At the DFT (r2SCAN) level, trigonal MnBe₂P₂ (P3̄m1, trigonal) shows a shear modulus of 58 GPa and a Young's modulus of 144 GPa.